First-principles data

one Hf atom on free-standing monolayer 1H-MoS2 with one Mo vacancy
functional: RPBE on r2SCAN+rVV10 geometries
remark: the same calculation in r2SCAN+rVV10 missed its lab check
E_ads at the most favorable site, referenced to the isolated atom, positive for binding: 12.81 eV
most favorable site energy, adatom on the perfect sheet as reference: -10.87 eV

amorphous InGaZnO4 generated with a cooling rate of 270 K/ps, O atom (bonded to 2 In and 1 Zn; 3.99 Å from the defect) at an O vacancy (charge +2; the missing O was bonded to 2 Ga and 1 Zn; nearest metals Ga at 2.1 Å, Ga at 2.7 Å, Zn at 2.7 Å, Ga at 3.4 Å and Zn at 3.9 Å)
functional: HSE06 on r2SCAN geometries
remark: such values missed their lab check; a learned potential made the glass; the sign means little, as η is near 1
¹⁷O quadrupolar coupling constant C_Q: 4.49 MHz

single Pt atom on suspended 1H-MoS2 monolayer with a nearest opposite-face pair of S vacancies at 6% biaxial tension
functional: r2SCAN+rVV10
remark: not checked against measurements
through-sheet diffusion barrier from where the atom lands: 0.00 eV
penetration barrier through the sheet from the most stable site: 0.01 eV

vapor-phase elimination of atomic H from IrH(CO)2 to give Ir(CO)2
functional: PBE0-D3(BJ)//ωB97X-D3(BJ)
remark: not checked against measurements; includes a large, rough spin-orbit shift
0 K bond dissociation energy: 2.76 eV

BH2OH_ads on ruthenium (0001)
functional: rev-vdW-DF2
remark: this method missed its lab check on binding energies
G_ads (harmonic), 10 Pa, 200 °C: -0.89 eV
G_ads (harmonic), 10 Pa, 300 °C: -0.63 eV
G_ads (harmonic), 10 Pa, 400 °C: -0.37 eV

vacuum-separated Hf0.5Zr0.5O2 (011) slab containing 8 cation planes and constructed from the non-centrosymmetric orthorhombic structure (space group Pca2_1), c as the polar axis, Hf layers alternating with Zr layers, 37 Å² surface cell with 1 H⁺ bound to the negative side and 1 NH2⁻ to the positive side
functional: HSE06 on r2SCAN+rVV10 geometries
remark: this method missed its lab check; sensitive to the arrangement of H; the k-mesh can miss a band edge
bulk-based ionization potential (IP) of the positive polar face: 7.90 eV
ionisation energy I from bulk Ev at the surface with negative bound charge: 6.80 eV

gas-phase dissociation CF2=CFCH=CH2 → C2F3 + C2H3, parent molecule: 1,1,2-trifluoro-1,3-butadiene
functional: PBE0-D3(BJ)//ωB97X-D3(BJ)
remark: not checked against measurements
0 K bond dissociation energy: 5.26 eV

SiH(NMe2)3 adsorbed on TiN(111), with a full layer of O in the places of the next N, coverage 1.08 per nm², reacted: its Si on 1 O, rearranged, and in the adsorbate 1 Si-H bond opened and 1 N-H bond formed
functional: vdW-DF2
remark: not checked against measurements; an idealized termination; other products may be lower
energy of reactive adsorption from the gas phase, negative for exothermic adsorption: -1.34 eV

silyl-transfer reaction Ga(C2H5)3 + Si2H6 → Ga(C2H5)2(SiH3) + SiH3CH2CH3 in the gas phase
functional: ωB97X-D3(BJ)
new Ga–Si bond length in the first product: 2.41 Å
MBO of the newly formed Ga–Si bond in product 1: 0.94
Hirshfeld partial charge on the Ga atom of the first product: 0.42 e
new Si–C bond length in the second product: 1.87 Å
Mayer bond order of the new Si-C bond in the second product: 1.06
q_Hirshfeld(Si) in product 2: 0.30 e

reaction Ti(CH3CH(CH3)O)4(g) + 2 SiH3CH3(g) → TiSi2(s) + 4 CH3C(CH3)O(g) + 2/3 CH3CCH(g) + 20/3 H2(g)
functional: ωB97M(2) with measured sublimation enthalpies and rev-vdW-DF2's formation energy of the solid
remark: the same calculation in ωB97M-V missed its lab check
reaction enthalpy at 298 K: 6.93 eV

gas-phase silylation Nb((CH3)3CN)(N(CH3)2)3 + SiH4 → Nb((CH3)3CN)(N(CH3)2)2(SiH3) + HN(CH3)2
functional: ωB97X-D3(BJ)
activation entropy at 298 K and 1 bar relative to the separated reactants on the singlet surface: -122.4 J/(mol K)
ZPE correction to the singlet barrier height measured from the isolated reactants: 0.0 kJ/mol

half-monolayer (2×1) phase of O in triply coordinated sites on Mo(110), C atom (bonded to 3 H and C; one of 2 alike) of intact adsorbed AlMe2(OiPr), surface concentration Γ = 0.89 nm⁻²
functional: r2SCAN ΔSCF on r2SCAN+rVV10 geometries
remark: not checked against measurements; at best metastable, as a reacted form is lower
core-level C 1s binding-energy shift (relative to C bonded to 3 H and C in gaseous AlMe2(OiPr), after adding the adsorbate-free surface's work function): -0.72 eV
initial-state part of the C 1s shift (relative to C bonded to 3 H and C in gaseous AlMe2(OiPr), after adding the adsorbate-free surface's work function): 1.15 eV
final-state (screening) part of the C 1s shift (relative to C bonded to 3 H and C in gaseous AlMe2(OiPr), after adding the adsorbate-free surface's work function): -1.87 eV

(0001) face of beta-Si3N4 bearing 6.0 NH2 and 6.0 NH species per square nanometre, Si atom (in C5H15N2Si; bonded to 2 N and C, and to N of the surface) of the adsorbed product of the step N-H* + SiMe2(NMe2)2 → N-SiMe(NMe2)2* + CH4, surface concentration Γ = 0.67 nm⁻²
functional: r2SCAN ΔSCF on r2SCAN+rVV10 geometries
remark: its lab check passed, but had no case like this; the product may have lower forms
binding energy Eb of the silicon 2p3/2 level with respect to the vacuum level of the surface without adsorbates (calibrated to one measured line): 105.03 eV
XPS chemical shift of Si 2p3/2 from the substrate component: 0.36 eV
initial-state component of the Si 2p3/2 binding energy shift with respect to the substrate line: -0.04 eV
final-state contribution to the Si 2p3/2 core-level shift relative to the substrate peak: 0.40 eV

CN_ads on tungsten (110)
functional: r2SCAN+rVV10//rev-vdW-DF2
remark: the same calculation in rev-vdW-DF2 missed its lab check
E_form (ref. CH4(g), NH3(g), H2(g)): 0.26 eV

bond-breaking attack by aqueous H2O2, whose O–O bond stays intact, on the Ti–O bond of the Ti-silicate model cluster Ti(OH)3–OSi(OH)3, with 3 extra explicit water molecules and 1 M etchant, route where the new group first attaches to the metal
functional: r2SCAN-D4/SMD//B3LYP-D4
remark: this method missed its lab check; includes the metal's uptake of water; the metal may hold too few waters; forms with a further bridge, which can be much lower, were left out
G(reactant complex) − G(separated reactants) at 25 °C: -0.9 kJ/mol
first transition-state free energy referenced to the reactants at infinite separation (titanium–oxygen bond formation, 25 °C): 34.4 kJ/mol
Gibbs free energy of the intermediate (bond intact, new non-water ligand on the metal) relative to the separated reactants at 25 °C: 26.0 kJ/mol
G_rel(TS2) at 25 °C (Ti–O bond rupture, isolated reactants = 0): 29.7 kJ/mol
relative Gibbs energy of the post-reaction complex (25 °C, separated reactants as zero): -19.9 kJ/mol

reaction MoO2Br2* + Si* → MoO2Br* + SiBr* on Si-terminated tetragonal MoSi2(112) precovered with 12.1 O per nm², surface cell area 1.24 nm²
functional: r2SCAN+rVV10//rev-vdW-DF2
remark: the same calculation in rev-vdW-DF2 missed its lab check on clean surfaces' barriers; the surface itself rearranges; the layer rearranges into a higher form than its reference, and a lower one may exist; it may split as it lands; the layer has a lower arrangement that the search missed; the barrier may be too high, as the path starts above the reactants' lowest state; the saddle has no imaginary mode on a rigid slab; may include a further rebuilding of the surface
activation barrier with respect to the separately adsorbed reactants: 3.01 eV

reaction Cu(cyclo[CH2CH2CHCHCH2CHCHCH])(hfac)* → Cu(hfac)* + cyclo[CH2CH2CHCHCH2CHCHCH]* on Cu(111), hfac: hexafluoroacetylacetonate
functional: RPBE//rev-vdW-DF2
remark: no saddle, as the path falls straight to the products
energy of the highest point on the proposed path relative to the adsorbed reactant: 0.05 eV

MgCu2 in Fd-3m, No. 227
functional: r2SCAN + Boltzmann transport
remark: this method missed its lab check
electron mean free path λ at 295 K, from the ρλ product and the phonon-limited resistivity: 17.8 nm
λe (current-weighted, T = 295 K): 19.6 nm

pair of neutral Fe and Te atoms in vacuum, lowest electronic state found, classical scattering, repulsive part of the potential, vs. center-of-mass energy
functional: scalar-relativistic r2SCAN
remark: not checked against measurements
diffusion cross section at 100 eV: 4.45 Å²
diffusion cross section at 300 eV: 2.80 Å²
diffusion cross section at 1000 eV: 1.49 Å²
diffusion cross section at 3000 eV: 0.791 Å²

elementary step BHN(C(CH3)(NCH3))(CH3)* → BN(C(CH3)(NCH3))(CH3)* + H* on the (111) surface of iridium
functional: optB88-vdW//rev-vdW-DF2
remark: the same calculation in rev-vdW-DF2 missed its lab check
activation energy (Ea) relative to the adsorbed reactant state: 0.00 eV

dimerized Si(100)-(2×1) surface saturated with one Cl atom per dimer atom, Si2H6 adsorbed, supercell area 1.18 nm², p_gas = 10 Pa
functional: transition-state theory on ωB97M-V//r2SCAN+rVV10
remark: not checked against measurements; a lower, reacted state exists
log10(θ) at adsorption-desorption equilibrium for the intact molecule, 250 °C, reactions ignored: -8.7

C15 Al2Y
functional: RPBE
remark: not checked against measurements
spin-summed Fermi surface area: 17.7 Å⁻²
average Fermi velocity: 4.55 ×10⁵ m/s
DOS at EF: 0.658 states/(eV atom)

fluorinated β-Ga2O3 (010) surface with an F coverage of 11.6 nm⁻², reaction Ga* + 3 F* + HI(g) → Ga vacancy + GaF2I(g) + HF(g) at a top Ga atom (originally bonded to 3 F and 2 O), 1.37 nm² surface cell
functional: HSE06-D3(BJ)//r2SCAN+rVV10
remark: r2SCAN+rVV10 missed its lab check on which materials etch; the surface is metastable, as it has a lower form
overall reaction energy per atom removed: 3.63 eV

the gas-phase ion-pair formation e⁻ + PMe2(OtBu) → PMe(OtBu)⁺ + CH3⁻ + e⁻
functional: PBE0-D3(BJ)//ωB97X-D3(BJ)
remark: not checked against measurements
thermochemical onset at 0 K: 9.86 eV